DFT results

DFT-PBEsol gives Ga at the Cu position (site 1 of 2) in enargite-type Cu3PSe4 (1 of 12 replaced) a substitutional energy of 0.5 eV.
DFT (LDA) predicts that Sb at the Si position in cubic NiIrSi in F-43m, no. 216 (1 of 8 replaced) (remark: doubtful: it includes the strain energy of another functional's geometry) has a substitutional energy of 2.9 eV.
DFT (r2SCAN) predicts that Sb at the As position in hexagonal Rh6SrGeAs3 in P-6m2, no. 187 (1 of 9 replaced) has a substitutional energy of 0.5 eV.
DFT-PBEsol predicts that Cu at the Mo position (site 2 of 2) in β′-MoO3 (1 of 8 replaced) (remark: doubtful) has a substitutional energy of 11.4 eV.
DFT (r2SCAN) predicts that Sn at the Al position (site 1 of 5) in trigonal ordered W0.5Mo0.5Al5 in P312, no. 149 (1 of 30 replaced) has a substitutional energy of 1.5 eV.
r2SCAN+D3(BJ) gives Sc at the Ti position in tetragonal TiBaO3 (1 of 8 replaced) a substitutional energy of 1.4 eV.
DFT (r2SCAN) gives Te at the Se position in rock-salt MgSe in Fm-3m, no. 225 (1 of 27 replaced) a substitutional energy of 1.2 eV.
PET-OMat-S (machine-learned potential) predicts that Ni at the In position in monoclinic InNaK2Br4 in P2/m, no. 10 (1 of 4 replaced) has a substitutional energy of 2.4 eV.
DFT (r2SCAN) gives Cu at the Rh position (13-fold site) in tetragonal Al2Rh3Mo in P4/mmm, no. 123 (1 of 12 replaced) a substitutional energy of 1.5 eV.
rVV10 predicts that I at the Se position (site 6 of 8) in monoclinic Ta2ZrHfSe8 in Cm, no. 8 (1 of 16 replaced) has a substitutional energy of 0.1 eV.
r2SCAN+SOC predicts that Nb at the Sc position in tetragonal In5RhSc in P4/mmm, no. 123 (1 of 4 replaced) has a substitutional energy of 2.1 eV.
DFT-PBEsol gives Br at the Se position (site 3 of 4) in monoclinic Ti5CsSe8 in C2/m, no. 12 (1 of 16 replaced) a substitutional energy of 0.1 eV.